Simulation summary

compound, case, method, remark, result
non-crystalline SiO₂ with 4.1 surface OH groups per square nanometer, "reaction O-H* + HfCl4 → O-HfCl3* + HCl at a full inhibitor layer of methanesulfonic acid (bound by MeSO3H + OH* → CH3SO3* + H2O; 3.4 per nm²), less one molecule per cell,, 1.45 nm² surface unit cell", HSE06-D3(BJ)//r2SCAN+rVV10, not checked against measurements; one patch of a glass that a learned potential made; the slab has a lower form, "TS energy relative to separated reactants -0.38 eV; barrier height measured from the adsorbed state 0.88 eV; shift of the transition-state energy by the inhibitor, inhibited less uninhibited surface, each at its best site 0.35 eV; reaction energy from the separated reactants to the adsorbed products -0.56 eV; ΔE, separated reactants → separated products -0.56 eV"
amorphous Si₃N₄ with surface densities of 4.3 NH₂ and 4.3 NH per nm², "reaction Mo(CO)6 → MoC6O6(NH2)* (in which the surface's Si-N bond parts, with what it took from the surface in brackets) at a full inhibitor layer of pivalic acid (bound by tBuCOOH + NH2* → C5H9O2* + NH3; 3.4 per nm²), 1.16 nm² surface unit cell", r2SCAN+rVV10, "not checked against measurements; from a constrained structure, not a true saddle; its edge-sharing tetrahedra may be unusually reactive; one patch of a glass that a learned potential made; the slab has a lower form", "TS energy relative to separated reactants 4.61 eV; barrier height measured from the adsorbed state 4.97 eV; shift of the transition-state energy by the inhibitor, inhibited less uninhibited surface, each at its best site 3.61 eV"
clean (0001) facet of Ru, "reaction Ru(EtCp)(NC4H4) → C11H12NRu* + H* (by C-H scission; Ru(EtCp)(NC4H4) = (ethylcyclopentadienyl)(pyrrolyl)ruthenium), 1.01 nm² surface unit cell", RPBE//r2SCAN+rVV10, r2SCAN+rVV10 missed its lab check on barriers; crowded by its periodic images, TS energy relative to separated reactants -0.23 eV
"amorphous Si₂₈B₆P₄O₇₅ (BPSG, 3 B : 2 P : 14 Si)", "reaction P-O + HF → P-F + H-O of one molecule with one P-O bond, for cleavage of one typical 1.57 Å bond between the P under attack (bound to 4 O) and the departing O (bound to 1 P and 1 Si, bond angle 134°)", rev-vdW-DF2 on r2SCAN+rVV10 geometries, "barely checked against measurements; the glass is a bond-switching model; other bonds change too; probably about 0.2 eV too low, to judge by coupled cluster on molecules; the highest of 2 saddles; the H passes by way of another atom; a higher saddle may lie on the way", energy of the transition state with respect to the separated reactants (free molecule and glass) 0.88 eV; reaction barrier measured from the molecule's most stable state beside the bond 1.42 eV
"hydroxylated wurtzite ZnO(0001), with 5.6 bridging OH per nm²", "reaction O-H* + SiH3(NiPr2) → O-SiH3* + HNiPr2 (first ligand exchange), 1.08 nm² cell", HSE06-D3(BJ)//r2SCAN+rVV10, r2SCAN+rVV10 missed its lab check on barriers; a barrierless path may exist; the polar slab has an unscreened field, transition state energy with respect to the isolated reactants -1.26 eV; ΔE‡_rev (adsorbed products) 0.04 eV
non-crystalline HfO₂ with 6.7 surface OH groups per square nanometer, "reaction O-H* + Hf(MeCp)2Me(OMe) → O-Hf(MeCp)2Me* + MeOH (Hf(MeCp)2Me(OMe) = methoxo(methyl)bis(methylcyclopentadienyl)hafnium) at a full inhibitor layer of butanethiol (bound by BuSH + OH* → C4H9S* + H2O; 3.3 per nm²), 1.19 nm² surface unit cell", r2SCAN+rVV10, "not checked against measurements; a surface atom is drawn up, over an unknown barrier; an unconfirmed saddle; one patch of a glass that a learned potential made", "TS energy relative to separated reactants 0.69 eV; barrier height measured from the adsorbed state 1.74 eV; shift of the transition-state energy by the inhibitor, inhibited less uninhibited surface, each at its best site 1.40 eV"
clean (110) facet of W, "reaction Mo(NtBu)2(NMe2)2 → Mo(NtBu)(NMe2)2* + NtBu* (Mo(NtBu)2(NMe2)2 = bis(tert-butylimido)bis(dimethylamido)molybdenum) at a full inhibitor layer of butanethiol (bound by BuSH → C4H9* + S* + ½ H2; 2.7 per nm²), 1.48 nm² surface unit cell", rev-vdW-DF2//r2SCAN+rVV10, "not checked against measurements; from a constrained structure, not a true saddle; the inhibitors move aside, over an unknown barrier", "TS energy relative to separated reactants 1.67 eV; barrier height measured from the adsorbed state 2.41 eV; shift of the transition-state energy by the inhibitor, inhibited less uninhibited surface, each at its best site 6.13 eV"
non-crystalline Al₂O₃ with 7.2 surface OH groups per square nanometer, "reaction [C5H7O2]* + Hf(NMe2)4 → NMe2* + [C5H7O2]Hf(NMe2)3* (Hf(NMe2)4 = tetrakis(dimethylamido)hafnium) at a full inhibitor layer of acetylacetone (enol) (bound by Hacac + OH* → C5H7O2* + H2O; 3.6 per nm²), 1.11 nm² surface unit cell", r2SCAN+rVV10, "not checked against measurements; a higher saddle may lie on the way; from a constrained structure, not a true saddle; one patch of a glass that a learned potential made; the slab has a lower form", TS energy relative to separated reactants 0.77 eV; barrier height measured from the adsorbed state 1.50 eV
bare Mo(110), "reaction Hf(NMe2)4 → Hf(NMe2)3* + NMe2* (Hf(NMe2)4 = tetrakis(dimethylamido)hafnium) at a full inhibitor layer of pyridine (bound by pyridine → C5H4N* + ½ H2; 4.6 per nm²), 1.54 nm² cell", rev-vdW-DF2//r2SCAN+rVV10, not checked against measurements; a higher saddle may lie on the way, "TS energy relative to separated reactants 3.26 eV; barrier height measured from the adsorbed state 3.85 eV; shift of the transition-state energy by the inhibitor, inhibited less uninhibited surface, each at its best site 6.00 eV"
amorphous Ta2O5 with 4.7 OH per nm², "reaction [C2H3O2]H* + Ru(EtCp)2 → [C2H3O2]Ru(EtCp)* + EtCpH (Ru(EtCp)2 = bis(ethylcyclopentadienyl)ruthenium) at a full inhibitor layer of acetic acid (bound by AcOH + OH* → C2H3O2* + H2O; 3.9 per nm²), 1.27 nm² cell", HSE06-D3(BJ)//r2SCAN+rVV10, not checked against measurements; one patch of a glass that a learned potential made; the reference layer relaxed to a lower form; the slab has a lower form, "TS energy relative to separated reactants 0.84 eV; barrier height measured from the adsorbed state 1.75 eV; reaction energy from the separated reactants to the adsorbed products 0.37 eV; ΔE, separated reactants → separated products 1.07 eV"
"Cu₂O(100) surface bearing 5.6 bridging OH groups per nm², representing the native oxide of copper", "reaction HfI4 → HfI3* + I* (with one of the surface's OH pulled off it and onto the Hf in the product's settled form), 1.43 nm² surface unit cell", rev-vdW-DF2//r2SCAN+rVV10, r2SCAN+rVV10 missed its lab check on barriers; a lower path may exist; the saddle covers only part of the step, TS energy relative to separated reactants -1.09 eV
amorphous MoO3 with 4.1 OH per nm² (a model of molybdenum's native oxide), "reaction O-H* + MoO2Cl2 → O-MoO2Cl* + HCl at a full inhibitor layer of butylphosphonic acid (bound by BuPO3H2 + OH* → PC4H10O3* + H2O; 3.4 per nm²), less one molecule per cell,, 1.46 nm² cell", r2SCAN+rVV10, "not checked against measurements; from a constrained structure, not a true saddle; one patch of a glass that a learned potential made; the products lie above the transition state; the reference layer relaxed to a lower form", "TS energy relative to separated reactants -0.21 eV; shift of the transition-state energy by the inhibitor, inhibited less uninhibited surface, each at its best site -0.23 eV"
bare Cu(111), "reaction [C6H5N]H* + SiH3(NiPr2) → [C6H5N]SiH3* + HNiPr2 (SiH3(NiPr2) = (diisopropylamino)silane) at a full inhibitor layer of aniline (bound by aniline → C6H6N* + ½ H2; 5.4 per nm²), less one molecule per cell,, 1.48 nm² cell", optB88-vdW//r2SCAN+rVV10, not checked against measurements; a higher saddle may lie on the way; an unconfirmed saddle; other bonds change too, TS energy relative to separated reactants 1.43 eV; barrier height measured from the adsorbed state 2.01 eV
clean TiN(100), "reaction Ru(tmm)(CO)3 → Ru(tmm)(CO)2* + CO* (Ru(tmm)(CO)3 = tricarbonyl(trimethylenemethane)ruthenium) at a full inhibitor layer of methanethiol (bound by MeSH → CH3S* + ½ H2; 6.2 per nm²), less one molecule per cell,, 1.78 nm² surface unit cell", optB88-vdW//r2SCAN+rVV10, not checked against measurements; an unconfirmed saddle; other bonds change too, "TS energy relative to separated reactants 1.96 eV; barrier height measured from the adsorbed state 2.38 eV; shift of the transition-state energy by the inhibitor, inhibited less uninhibited surface, each at its best site 2.53 eV"
clean Si₀.₇₅Ge₀.₂₅(001)-(2×1) with ain-plane = a_Si (ε = −1.0%), "reaction AsH3(g) → AsH2* + H* (dissociative adsorption) at the two atoms of one dimer (bare Ge and bare Ge), surface cell area 2.36 nm²", r2SCAN+rVV10, this method missed its lab check on barriers; one random arrangement of the alloy, transition state energy with respect to the isolated reactants -0.12 eV; barrier for the reverse reaction 1.67 eV
"hydroxylated (1̄11) surface of monoclinic ZrO₂, with 4.5 bridging OH groups per nm²", "reaction O-H* + Hf(NMe2)4 → O-Hf(NMe2)3* + HNMe2 (Hf(NMe2)4 = tetrakis(dimethylamido)hafnium) at a full inhibitor layer of acetylacetone (enol) (bound by Hacac + OH* → C5H7O2* + H2O; 3.0 per nm²), 1.33 nm² surface unit cell", HSE06-D3(BJ)//r2SCAN+rVV10, not checked against measurements; a higher saddle may lie on the way; an unconfirmed saddle, "TS energy relative to separated reactants 2.15 eV; barrier height measured from the adsorbed state 2.80 eV; shift of the transition-state energy by the inhibitor, inhibited less uninhibited surface, each at its best site 4.85 eV"